First-principles data

DD-PBE0 on HSE06 geometries run on diamond cubic Si in Fd-3m, Cd on Si's site, charge 0, spin 1, about C3v symmetry, nucleus: Si with 3 Si at 2.33 Å and 1 Cd at 2.47 Å, 4.18 Å from the atom with the most spin (remark: the ground state is unsure) finished: net spin on the atom (in its Voronoi cell) = 0.012 electrons